Calculated properties

| formula | symmetry | functional | remark | mixing energy relative to Ca2MgS3 and Ca2MgTe3 in the Immm structure [meV per atom] |
|---|---|---|---|---|
| Ca2MgTe2S | Immm | DFT-PBEsol | doubtful: the cell and its end members may not have kept one structure | 42.69 |